Computed values

Task: estimate the r²SCAN result for H interstitial in amorphous InGaZnO4 (cooling rate 3 K/ps) (168-atom supercell, sample 8, EF at the CBM, referenced to ½H2) (remark: a learned potential made the glass; not checked against measurements).
Answer: lowest defect formation energy over all sites, charge state +1 -1.21 eV and defect formation energy at the lowest-energy site (q = -1, only the hydride counted for q = -1) 0.67 eV

Task: estimate the HSE06 (relaxed in HSE06) result for O-site vacancy in amorphous quaternary In–Ga–Zn–O, In:Ga:Zn = 4:1:1 (174-atom supercell, sample 5, EF at the CBM, referenced to ½O2) (remark: a learned potential made the glass; not checked against measurements; corrected for the glass's own relaxation).
Answer: lowest defect formation energy over all sites, charge state +2 1.65 eV

Q: What does DD-PBE0 give for interstitial H in amorphous In-Ga oxide (In:Ga = 1:2) (180-atom sample no. 3, Fermi level at the conduction band minimum, against ½H2) (remark: a learned potential made the glass; not checked against measurements)?
A: The lowest defect formation energy over all sites, charge state +1 is -0.32 eV, the defect formation energy at the lowest-energy site (q = -1, only the hydride counted for q = -1) is 0.26 eV and the most-stable-site formation energy (charge -1, OH plus two adjacent trapped electrons) is -0.03 eV.

Task: estimate the HSE06 (relaxed in HSE06) result for an O vacancy in amorphous In-Ga-Zn oxide (In:Ga:Zn = 2:1:2) (161-atom sample no. 7, Fermi level at the conduction band minimum, against ½O2) (remark: a learned potential made the glass; not checked against measurements; corrected for the glass's own relaxation).
Answer: lowest defect formation energy over all sites, charge state +2 2.02 eV

Task: estimate the HISS result for O-site vacancy in amorphous quaternary In–Ga–Zn–O, In:Ga:Zn = 4:2:3 (168-atom supercell, sample 6, EF at the CBM, referenced to ½O2) (remark: a learned potential made the glass; not checked against measurements).
Answer: lowest defect formation energy over all sites, charge state 0 2.73 eV

Q: What does HSE06 (relaxed in HSE06) give for interstitial H in amorphous In-Ga-Zn oxide (In:Ga:Zn = 1:1:4) (156-atom sample no. 1, Fermi level at the conduction band minimum, against ½H2) (remark: a learned potential made the glass; not checked against measurements)?
A: The lowest defect formation energy over all sites, charge state +1 is -0.88 eV, the defect formation energy at the lowest-energy site (q = -1, only the hydride counted for q = -1) is 0.83 eV and the most-stable-site formation energy (charge -1, OH plus two adjacent trapped electrons) is -0.01 eV.

Task: estimate the HSE06 result for interstitial H in amorphous In-Ga-Zn oxide (In:Ga:Zn = 3:1:2) (mean over samples, Fermi level at the conduction band minimum, against ½H2) (remark: a learned potential made the glass; not checked against measurements).
Answer: lowest defect formation energy over all sites, charge state +1 -1.30 eV and defect formation energy at the lowest-energy site (q = -1, only the hydride counted for q = -1) 0.80 eV

Task: estimate the r²SCAN result for interstitial H in amorphous In-Ga-Zn oxide (In:Ga:Zn = 5:1:6) (162-atom sample no. 3, Fermi level at the conduction band minimum, against ½H2) (remark: a learned potential made the glass; not checked against measurements; includes a lasting rearrangement of the glass).
Answer: most-stable-site formation energy (charge -1, OH plus two adjacent trapped electrons) 0.07 eV

Q: What does HISS give for oxygen vacancy (V_O) in amorphous indium gallium oxide with In:Ga = 3:1 (180-atom supercell, sample 1, EF at the CBM, referenced to ½O2) (remark: a learned potential made the glass; not checked against measurements)?
A: The lowest defect formation energy over all sites, charge state +2 is 2.56 eV.

Q: What does HSE06 give for O-site vacancy in amorphous quaternary In–Ga–Zn–O, In:Ga:Zn = 2:1:1 (171-atom supercell, sample 6, EF at the CBM, referenced to ½O2) (remark: a learned potential made the glass; not checked against measurements)?
A: The lowest defect formation energy over all sites, charge state +2 is 1.81 eV and the lowest defect formation energy over all sites, charge state 0 is 2.50 eV.

Task: estimate the HISS result for H_i defect in amorphous Ga-Zn oxide, cation ratio Ga:Zn = 1:2 (156-atom supercell, sample 3, EF at the CBM, referenced to ½H2) (remark: a learned potential made the glass; not checked against measurements).
Answer: lowest defect formation energy over all sites, charge state +1 -0.83 eV and defect formation energy at the lowest-energy site (q = -1, only the hydride counted for q = -1) -0.21 eV

Task: estimate the HSE06 result for interstitial H in amorphous In-Ga-Zn oxide (In:Ga:Zn = 1:2:1) (171-atom sample no. 2, Fermi level at the conduction band minimum, against ½H2) (remark: a learned potential made the glass; not checked against measurements; includes a lasting rearrangement of the glass).
Answer: most-stable-site formation energy (charge -1, OH plus two adjacent trapped electrons) -0.09 eV